vanadium triiodide [P63/mcm, No. 193]
functional: r²SCAN+U+rVV10
density: 5.00 g/cc
measured: VI3 (R-3): density = 5.2 g/cm³ (X-ray density)

FeScSbO6 [P312]
functional: GGA-PBE
density: 5.23 g/cc
cohesive energy Ec: 5.26 eV/atom
density of states at the Fermi energy: 0.43 per eV per atom

CuFeCl4 [Cmcm]
functional: r²SCAN+rVV10
density: 3.52 g/cc
energy relative to competing phases: 35 meV/atom
cohesive energy Ec: 3.37 eV/atom

Sb2O2(SO4) [I-42d]
functional: GGA-PBE
density: 3.41 g/cc
energy relative to competing phases: 28 meV/atom
cohesive energy Ec: 4.31 eV/atom
measured: Sb2O2(SO4) (phase not stated): density = 4.89 g/cm³ (listed as specific gravity)

As2SeS2 [Cmc21]
functional: r²SCAN+rVV10
density: 3.69 g/cc
cohesive energy Ec: 3.13 eV/atom

KAuO2 [Pmmm]
functional: r²SCAN
density: 7.01 g/cc
energy relative to competing phases: -115 meV/atom
cohesive energy Ec: 3.40 eV/atom
measured: density = 7.06 g/cm³ (X-ray powder diffraction)

PbBi2O6 [P-31m, No. 162]
functional: r²SCAN+rVV10
density: 8.44 g/cc
energy relative to competing phases: 89 meV/atom
cohesive energy Ec: 3.85 eV/atom

CsTi2Cl7 [P2/c, No. 13]
functional: r²SCAN+U+rVV10
density: 3.06 g/cc
energy relative to competing phases: -18 meV/atom